| compound | space group | system | theory | remark | result | experimental value |
|---|---|---|---|---|---|---|
| KNaLaNbO5 | P4/nmm | F on O's site, site 8j at 0.02 0.02 0.68 | r²SCAN with HSE06 band edges | further charges may be stable | full width at half maximum of the emission band at 300 K for hole capture at charge 0 0.75 eV | - |
| ZnTmCsSe<sub>3</sub> | Cmcm | Se vacancy, 8f (0, 0.38, 0.56), growth conditions giving the lowest defect formation energy | r²SCAN+rVV10 with HSE06 band edges | further charges may be stable | formation energy ΔE<sub>f</sub> with the Fermi level at the center of the bandgap 1.63 eV | - |
| HfAs<sub>8</sub>O<sub>18</sub> | C2/c | Cl on the O site, 8f site, fractional coordinates 0.2, 0.44, 0.56 | DD-RSH-CAM | - | (+/−) CTL above the VBM 3.56 eV; (+/−) CTL below the CBM 3.26 eV | - |
| bcc elemental tantalum | Im-3m | diffusion of Ta-site Nb via Ta vacancies | DFT-r2SCAN | - | migration barrier for 3D percolation 0.80 eV; highest solute-jump saddle-point energy E<sub>sp</sub> 0.63 eV; Q (diffusion) 3.86 eV; formation energy of a vacancy 3.05 eV; E<sub>b</sub>(sol–vac) (attraction positive) -0.01 eV | Ta (phase not stated): activation energy of diffusion 4.28 eV (for Nb, 1194 to 2757 K, tracer) |
| diamond-cubic elemental silicon | - | diffusion of Si-site N via Si vacancies, charge state -1, unpaired electrons: 2 | CCSD(T) embedded in RPA+ | The program warned of gap_may_close and lost_moment; The region's orbitals weren't clearly set apart from the rest in both structures, so the two regions may not be alike; The program warned of embedding_orbital_count_uncertain, gap_may_close and lost_moment; this method missed its lab check | migration energy E<sub>m</sub> for 3D transport 3.23 eV | - |
| GaNa<sub>3</sub>S<sub>3</sub>(100) surface | P2<sub>1</sub>/c | terminated by S over Na | DFT-r2SCAN | - | calculated electronic band gap of the surface 3.28 eV | - |
| AlGaFe(001) surface | Pmmm | terminated by Al over FeGa | DFT-r2SCAN | - | work function 4.59 eV | - |
| ErP | Fm-3m | dilute As solute | DFT-r2SCAN | it replaces P | ΔH<sub>soln</sub> (at solute saturation) 0.04 eV; solute relaxation volume 3.3 Å³ per solute atom | - |
| zinc-blende ZnSe | F-43m | interstitial Se, in the growth that favours it most | r²SCAN with HSE06 band edges | - | formation energy ΔE<sub>f</sub> with the Fermi level at the center of the bandgap 2.48 eV | - |
| MgCrO<sub>4</sub> (magnesium chromate(VI)) | Cmcm | - | DFT-r2SCAN | - | first-neighbor distance r(Cr–O) 1.61 Å; first-neighbor distance r(Mg–O) 2.07 Å | - |
| cassiterite (tin(IV) oxide) | - | Zn on the Sn site | DFT-HSE06 | the host may rearrange around Zn_Sn(+2); shallow levels aren't counted | maximum stable defect charge q 2 e | - |
| ZnSr<sub>3</sub>O<sub>4</sub>(221) surface | Cmmm | terminated by O over 2 Sr, from the bulk band edges | DFT-HSE06 | - | VBM depth below vacuum 4.41 eV | - |
| zircon-type hafnium(IV) silicate | - | N on the O site paired with Y on the Hf site | PBE0 | - | pair binding energy (isolated defects minus complex) for (N<sub>O</sub>–Y<sub>Hf</sub>)<sup>0</sup> formed from N<sub>O</sub><sup>+</sup> + Y<sub>Hf</sub><sup>-</sup> 0.45 eV; pair binding energy (isolated defects minus complex) for (N<sub>O</sub>–Y<sub>Hf</sub>)<sup>-</sup> formed from N<sub>O</sub><sup>0</sup> + Y<sub>Hf</sub><sup>-</sup> -0.18 eV; pair binding energy (isolated defects minus complex) for (N<sub>O</sub>–Y<sub>Hf</sub>)<sup>2-</sup> formed from N<sub>O</sub><sup>-</sup> + Y<sub>Hf</sub><sup>-</sup> -0.70 eV | - |
| LiNO3 | R-3c | (0001) surface, ending in half a plane of Li over NO3 | DFT-r2SCAN | - | surface energy σ 0.36 J/m2 | - |
| zinc-blende GaAs | F-43m | In on Ga's site next to a vacancy of As | DFT-HSE06 | - | metastable (+/0) CTL above the VBM 0.84 eV; metastable donor ionization energy (+/0) 0.51 eV; metastable acceptor ionization energy (0/−) 0.83 eV; metastable (0/−) CTL below the CBM 0.52 eV | - |
| SnZn<sub>2</sub>Se<sub>4</sub> | I-4 | Se-on-Sn antisite defect | r²SCAN+rVV10 with HSE06 band edges | - | full width at half maximum of the emission band at 300 K for hole capture at charge -1 0.44 eV | - |